LiMgPdPt (space group F$\bar{4}$3m)
functional: r2SCAN meta-GGA
resistivity at 300 K of a square wire 8 nm wide in r2SCAN: 16.8 μΩ cm

Th$_3$CdN (space group Pm$\bar{3}$m)
functional: DFT (PBEsol)
phonon-limited resistivity at 300 K: 17.3 μΩ cm

CaCuSi (space group P-6m2)
functional: r2SCAN meta-GGA
density: 3.64 g/cm³
energy above competing phases: 14 meV/atom
cohesive energy: 3.97 eV/atom
states at Fermi level: 0.46 per eV per atom

Nb$_6$Mo$_2$C$_7$ (space group P4$_3$32)
functional: r2SCAN meta-GGA
formation energy: -0.48 eV per atom

Ti$_3$CdN (space group Pm$\bar{3}$m)
functional: r2SCAN meta-GGA
phonon-limited resistivity at 300 K along the best direction in r2SCAN: 55.32 μΩ cm
ratio of the highest to the lowest resistivity by direction in r2SCAN: 1
phonon-limited resistivity at 77 K by Ziman's formula in r2SCAN: 6.61 μΩ cm
rise of the phonon-limited resistivity with temperature at 300 K in r2SCAN: 0.389 % per K
Drude lifetime of the electrons at 300 K in r2SCAN: 10.7 fs
plasma energy in r2SCAN: 2.88 eV

Zr$_3$Sb (space group I$\bar{4}$)
functional: PBEsol, from the Fermi surface
mean plasma frequency: 1.32 eV

GaSeI (space group P3m1)
functional: r²SCAN+D4
density: 5.03 g/cm³
energy above competing phases: 48 meV/atom
lab value: GaSeI (phase not stated): density = 4.23 g/cm³

Al3BS6 (space group P1)
functional: r2SCAN meta-GGA
volume: 20.1 Å³ per atom